Formula; Space group; Functional; Remark; Result
monoclinic Co3Fe2; C2/m; r²SCAN; -; "partial DOS of Fe 3d states at EF per eV and Fe atom 0.37; partial DOS of Co 3d states at EF per eV and Co atom 0.57"
hexagonal Ni2La2I; P-6m2; r2SCAN+rVV10; -; "average net Bader charge per La atom 1.34 e; average net Bader charge per Ni atom -0.92 e; average net Bader charge per I atom -0.84 e"
tetragonal Ga2CuNaSe4; I-4; r2SCAN shifted to the HSE06 gap; -; "no(589 nm) 2.94; refractive index along the c axis at 589 nm 2.78"
Ba2PdAuBi2; P-6m2; r2SCAN+rVV10; -; "dNN(Au–Bi) 2.77 angstrom; dNN(Pd–Bi) 2.77 angstrom; dNN(Ba–Pd) 3.62 angstrom"
trigonal CdMg4Te5; P3m1; r2SCAN+rVV10; -; electron effective mass 0.25 m_e
tetragonal Ga4Ta2Zr; I4/mmm; r²SCAN; -; "real part ε1 of the complex permittivity for 633 nm light 2.2; imaginary part of the dielectric function at 633 nm 19"
monoclinic In20Ni11Tb4; C2/m; r²SCAN; -; "partial DOS of Tb 5d states at EF per eV and Tb atom 0.50; partial DOS of Ni 3d states at EF per eV and Ni atom 0.49; partial DOS of In 5s states at EF per eV and In atom 0.036; partial DOS of In 5p states at EF per eV and In atom 0.22"
tetragonal Ga4Rh5Hf; P4/mmm; r²SCAN; -; "reflectance at 450 nm 48 %; reflectance at 550 nm 49 %; reflectance at 633 nm 50 %; reflectance at 650 nm 51 %"
tetragonal Zn6PtPd; P4/mmm; r²SCAN; -; calculated band-gap energy 0.00 eV
tetragonal Al2NiMn; P4/mmm; r²SCAN; -; calculated band-gap energy 0.00 eV
monoclinic Pu3PdCs2O12; C2/m; r²SCAN; -; E_form -2.21 eV/atom
monoclinic Ni2CoP2O8; P21; r2SCAN+U; -; "electron DOS mass mde 24 m_e; effective density of states in the conduction band at 300 K 2.9e+21 per cm³; energy distance to the next-lowest conduction band with the same spin orientation 0.02 eV; effective mass of holes 16 m_e; hole density-of-states effective mass 14 m_e; effective DOS Nv (T = 300 K) 1.3e+21 per cm³"
Y2Zn16Ga; R3m; r²SCAN; metallic, and in good metals electrons carry most of the heat; "Pugh's ratio B/G 1.47; longitudinal speed of sound 4.98 km/s; speed of sound (transverse waves) 2.97 km/s; mean acoustic wave velocity 3.29 km/s; Debye temperature θD 393 K; minimum phonon thermal conductivity 0.98 W/m·K"
orthorhombic Al2In3Sr3; Cmcm; r²SCAN; metallic, and in good metals electrons carry most of the heat; "Pugh's ratio B/G 1.40; longitudinal speed of sound 4.07 km/s; speed of sound (transverse waves) 2.46 km/s; mean acoustic wave velocity 2.72 km/s; Debye temperature θD 262 K; minimum phonon thermal conductivity 0.52 W/m·K"
FeP4; P21/c; r²SCAN; -; splitting of the top two valence bands 0.00 eV
monoclinic Cu2Ge2As3P; C2; r²SCAN; -; "plasma energy ħω_p 4.03 eV; r.m.s. Fermi speed 4.97 ×10⁵ m/s; resistivity–mean free path product (ρλ) 17.2 ×10⁻¹⁶ Ω m²; min. plasma freq. 3.95 eV; highest plasma frequency ωp in any direction 4.16 eV; resistivity–mean free path product along the best axis 16.8 ×10⁻¹⁶ Ω m²"